Calculated properties

* Fr$_{2}$MnCl$_{6}$ (francium manganese chloride) [Fm$\bar{3}$m]: HISS CBM effective mass 1.20 m_e